Simulation summary

According to LDA, VSnS<sub>4</sub> [P-3m1] (+2% uniaxial strain along [1-100]) has a net spin moment of 0.17 μ_B/atom.
According to PBE, CuRh2O4 [Fd-3m] (at 9 GPa) has a net spin moment of 0.14 μ_B/atom.
At the PBE level, NbReS<sub>4</sub> [P-6m2] shows a net spin moment of 0.04 μ_B/atom.
At the r2SCAN level, ZrCrN<sub>2</sub> [P4/mmm] shows a net spin moment of 0.78 μ_B/atom.
According to BLYP, W<sub>4</sub>VN<sub>5</sub> [I4/m] has a net spin moment of 0.22 μ_B/atom.
At the PBEsol level, MgCoO<sub>2</sub> [Pmc2<sub>1</sub>] (-2.25% biaxial strain in the (001) plane, other dimensions held) shows a net spin moment of 0.00 μ_B/atom.
At the PBEsol level, Cr<sub>2</sub>CGe [P6<sub>3</sub>/mmc] (on the lattice of Ti2CGe) shows a net spin moment of 0.58 μ_B/atom.
At the PBEsol level, CaTaFe4 [F-43m] shows a net spin moment of 0.96 μ_B/atom.
According to PBEsol, VMnZn<sub>6</sub> [P4/mmm] (-0.8% biaxial strain in the (001) plane) (remark: doubtful) has a net spin moment of 0.19 μ_B/atom.
At the PBE level, FeS [P63/mmc] (remark: doubtful) shows a net spin moment of 0.10 μ_B/atom.
At the r2SCAN level, Cu2Sc3GaO8 [R-3m] shows a net spin moment of 0.14 μ_B/atom.
According to LDA, PdNi [Fd-3m] has a net spin moment of 0.52 μ_B/atom.
According to PBE, MnFe<sub>2</sub>Co<sub>2</sub> [Fmmm] (-2% biaxial strain in the (001) plane) has a net spin moment of 1.75 μ_B/atom.
According to LDA+U, CoF<sub>3</sub> [R-3c] (+5.4% shear strain between [11-20] and [0001]) has a net spin moment of 1.00 μ_B/atom.
According to HSEsol, CuF2 [Pbca] has a net spin moment of 0.00 μ_B/atom.
According to LDA, MnCoPt [P3m1] has a net spin moment of 1.62 μ_B/atom.
At the LDA level, MgCuSnGeO<sub>6</sub> [R3] shows a net spin moment of 0.10 μ_B/atom.
At the PBE level, FeCo<sub>3</sub> [Pmm2] (-3% biaxial strain in the (010) plane) shows a net spin moment of 1.82 μ_B/atom.
According to WC, FePtCdPb [P4mm] has a net spin moment of 0.67 μ_B/atom.
At the PBE+U level, Na<sub>2</sub>Co<sub>2</sub>B<sub>2</sub>O<sub>7</sub> [P-31c] shows a net spin moment of 0.61 μ_B/atom.
According to HSEsol, an atomically thin sheet of FeGaO<sub>2</sub>Cl<sub>2</sub> (remark: not the ground state) has a net spin moment of 0.83 μ_B/atom.
According to PBE, La<sub>3</sub>Co<sub>4</sub>Ga<sub>4</sub> [Immm] has a net spin moment of 0.35 μ_B/atom.
According to r2SCAN, NiWO4 [Cmmm] (spins ferromagnetic) has a net spin moment of 0.31 μ_B/atom.
At the PBEsol level, Fe<sub>2</sub>As [P4/nmm] (spins alternating (100) planes) shows a net spin moment of 0.00 μ_B/atom.